- a 6-layer stack of WSe2 in AbA CaC AbA BcB AbA BcB stacking, sites lettered from the bottom, anions in capitals: r2SCAN+rVV10 spacing between the facing atomic planes of layers 1 and 2 (from the bottom) 3.277 Å, spacing between the facing atomic planes of layers 2 and 3 (from the bottom) 3.267 Å, spacing between the facing atomic planes of layers 3 and 4 (from the bottom) 3.266 Å, spacing between the facing atomic planes of layers 4 and 5 (from the bottom) 3.266 Å, spacing between the facing atomic planes of layers 5 and 6 (from the bottom) 3.278 Å
- stack of 6 MoS2 monolayers in AbA BcB CaC BcB CaC AbA order, sites lettered from the bottom, anions in capitals: optB86b-vdW (remark: not checked against measurements) spacing between the facing atomic planes of layers 1 and 2 (from the bottom) 3.037 Å, spacing between the facing atomic planes of layers 2 and 3 (from the bottom) 3.035 Å, spacing between the facing atomic planes of layers 3 and 4 (from the bottom) 3.036 Å, spacing between the facing atomic planes of layers 4 and 5 (from the bottom) 3.036 Å, spacing between the facing atomic planes of layers 5 and 6 (from the bottom) 3.037 Å
- 4-layer stack of MoSi2N4 in AbBcBbA CaAbAaC AbBcBbA BcCaCcB stacking, sites lettered from the bottom, anions in capitals: rev-vdW-DF2 (remark: not checked against measurements) spacing between the facing atomic planes of layers 1 and 2 (from the bottom) 2.992 Å, spacing between the facing atomic planes of layers 2 and 3 (from the bottom) 2.990 Å, spacing between the facing atomic planes of layers 3 and 4 (from the bottom) 2.993 Å
- a 6-layer stack of WS2 in AbA BcB AbA CaC AbA BcB stacking, sites lettered from the bottom, anions in capitals: optB86b-vdW (remark: not checked against measurements) spacing between the facing atomic planes of layers 1 and 2 (from the bottom) 3.067 Å, spacing between the facing atomic planes of layers 2 and 3 (from the bottom) 3.065 Å, spacing between the facing atomic planes of layers 3 and 4 (from the bottom) 3.065 Å, spacing between the facing atomic planes of layers 4 and 5 (from the bottom) 3.066 Å, spacing between the facing atomic planes of layers 5 and 6 (from the bottom) 3.067 Å
- 5-layer stack of H-MoTe2 in AbA BcB AbA BcB CaC stacking, sites lettered from the bottom, anions in capitals: r2SCAN+rVV10 spacing between the facing atomic planes of layers 1 and 2 (from the bottom) 3.565 Å, spacing between the facing atomic planes of layers 2 and 3 (from the bottom) 3.560 Å, spacing between the facing atomic planes of layers 3 and 4 (from the bottom) 3.558 Å, spacing between the facing atomic planes of layers 4 and 5 (from the bottom) 3.565 Å